{"formula": "YBi3O4Se2", "sg": "Amm2", "xc": "GGA-PBEsol", "polycrystalline longitudinal sound velocity [km/s]": 3.929, "polycrystalline shear wave velocity [km/s]": 2.061, "Debye temperature from elastic constants [K]": 262.3}
{"formula": "antiperovskite Na3TeH", "xc": "HSE06", "polycrystalline longitudinal sound velocity [km/s]": 4.065, "polycrystalline shear wave velocity [km/s]": 2.492, "Debye temperature from elastic constants [K]": 296.2}
{"formula": "Ga2AlInAs2Sb2", "sg": "C2/m", "xc": "PET-OMAD-S (machine-learned potential)", "polycrystalline longitudinal sound velocity [km/s]": 3.905, "polycrystalline shear wave velocity [km/s]": 2.105, "Debye temperature from elastic constants [K]": 231.7}
{"formula": "CsRbNb2N4", "sg": "F-43m", "xc": "r²SCAN", "polycrystalline longitudinal sound velocity [km/s]": 5.744, "polycrystalline shear wave velocity [km/s]": 2.657, "Debye temperature from elastic constants [K]": 318.8}
{"formula": "HfZrRuCo", "sg": "F-43m", "xc": "PET-OMat-S (machine-learned potential)", "polycrystalline longitudinal sound velocity [km/s]": 4.834, "polycrystalline shear wave velocity [km/s]": 2.438, "Debye temperature from elastic constants [K]": 318.1}
{"formula": "In4B4P2SbAs5", "sg": "I-42m", "xc": "PET-OMAD-S (machine-learned potential)", "polycrystalline longitudinal sound velocity [km/s]": 4.944, "polycrystalline shear wave velocity [km/s]": 2.693, "Debye temperature from elastic constants [K]": 328.9}
{"formula": "NbMnFeAl", "sg": "F-43m", "xc": "SevenNet-0 (machine-learned potential)", "polycrystalline longitudinal sound velocity [km/s]": 6.588, "polycrystalline shear wave velocity [km/s]": 3.250, "Debye temperature from elastic constants [K]": 457.8}
{"formula": "La6Ag3Au", "sg": "Amm2", "xc": "GGA-PBEsol", "polycrystalline longitudinal sound velocity [km/s]": 2.945, "polycrystalline shear wave velocity [km/s]": 1.554, "Debye temperature from elastic constants [K]": 171.8}
{"formula": "CsRbCd2SbAs", "sg": "Imm2", "xc": "GGA-PBEsol", "polycrystalline longitudinal sound velocity [km/s]": 2.550, "polycrystalline shear wave velocity [km/s]": 1.465, "Debye temperature from elastic constants [K]": 152.2}
{"formula": "Hf5ZrZn2O2", "sg": "Amm2", "xc": "GGA-PBEsol", "polycrystalline longitudinal sound velocity [km/s]": 4.751, "polycrystalline shear wave velocity [km/s]": 2.653, "Debye temperature from elastic constants [K]": 349.2}
{"formula": "Rh2AgAu3Zn6", "sg": "I4mm", "xc": "GGA-PBEsol", "polycrystalline longitudinal sound velocity [km/s]": 4.081, "polycrystalline shear wave velocity [km/s]": 1.846, "Debye temperature from elastic constants [K]": 253.8}
{"formula": "NaLiWO4", "sg": "R3", "xc": "GGA-PBEsol", "remark": "doubtful: the cell isn't fully relaxed", "polycrystalline longitudinal sound velocity [km/s]": 3.349, "polycrystalline shear wave velocity [km/s]": 1.517, "Debye temperature from elastic constants [K]": 202.9}
{"formula": "Ni5In", "sg": "Cmmm", "xc": "GGA-PBEsol", "polycrystalline longitudinal sound velocity [km/s]": 5.513, "polycrystalline shear wave velocity [km/s]": 2.790, "Debye temperature from elastic constants [K]": 409.5}
{"formula": "BaSrMg2In6", "sg": "C222", "xc": "GGA-PBEsol", "polycrystalline longitudinal sound velocity [km/s]": 3.660, "polycrystalline shear wave velocity [km/s]": 2.161, "Debye temperature from elastic constants [K]": 235.1}
{"formula": "PtCo3Ni", "sg": "Cm", "xc": "GGA-PBEsol", "polycrystalline longitudinal sound velocity [km/s]": 5.701, "polycrystalline shear wave velocity [km/s]": 3.078, "Debye temperature from elastic constants [K]": 451.2}
{"formula": "InGaAl4P6", "sg": "P1", "xc": "PET-OMAD-S (machine-learned potential)", "polycrystalline longitudinal sound velocity [km/s]": 6.484, "polycrystalline shear wave velocity [km/s]": 3.550, "Debye temperature from elastic constants [K]": 426.1}
{"formula": "MgCd3HgSeTe4", "sg": "P1", "xc": "GGA-PBEsol", "polycrystalline longitudinal sound velocity [km/s]": 3.224, "polycrystalline shear wave velocity [km/s]": 1.539, "Debye temperature from elastic constants [K]": 161.1}
{"formula": "EuFe2Si2", "sg": "I4/mmm", "xc": "r²SCAN", "remark": "doubtful: it relaxed to a cell whose proportions differ from the given one's by over 8%", "polycrystalline longitudinal sound velocity [km/s]": 5.250, "polycrystalline shear wave velocity [km/s]": 3.049, "Debye temperature from elastic constants [K]": 398.6}
{"formula": "Sc6CuTeSe", "sg": "P-6", "xc": "GGA-PBEsol", "polycrystalline longitudinal sound velocity [km/s]": 5.408, "polycrystalline shear wave velocity [km/s]": 3.115, "Debye temperature from elastic constants [K]": 378.4}
{"formula": "Ca4Ir2Rh2AlGa", "sg": "C2", "xc": "GGA-PBEsol", "polycrystalline longitudinal sound velocity [km/s]": 4.551, "polycrystalline shear wave velocity [km/s]": 2.379, "Debye temperature from elastic constants [K]": 292.1}
{"formula": "MnTi2S4", "sg": "C2/m", "xc": "GGA-PBEsol", "polycrystalline longitudinal sound velocity [km/s]": 5.620, "polycrystalline shear wave velocity [km/s]": 3.744, "Debye temperature from elastic constants [K]": 484.8}
{"formula": "Y4Fe4InGa", "sg": "C2/m", "xc": "HSE06", "polycrystalline longitudinal sound velocity [km/s]": 4.596, "polycrystalline shear wave velocity [km/s]": 2.392, "Debye temperature from elastic constants [K]": 293.9}
{"formula": "MnRh6Al5", "sg": "Cmmm", "xc": "GGA-PBEsol", "polycrystalline longitudinal sound velocity [km/s]": 6.518, "polycrystalline shear wave velocity [km/s]": 3.634, "Debye temperature from elastic constants [K]": 509.9}
{"formula": "La2Co2Pb3GeSi2", "sg": "C2", "xc": "GGA-PBEsol", "polycrystalline longitudinal sound velocity [km/s]": 3.988, "polycrystalline shear wave velocity [km/s]": 2.207, "Debye temperature from elastic constants [K]": 264.8}